Q: What does r²SCAN give for TiFe3Co2N (P4/mmm, #123)?
A: The total magnetic moment per atom is 1.76 μB/atom.

Q: What does r2SCAN+U give for Co2Ga4O9 (P-3c1, #165)?
A: The total magnetic moment per atom is 0.00 μB/atom.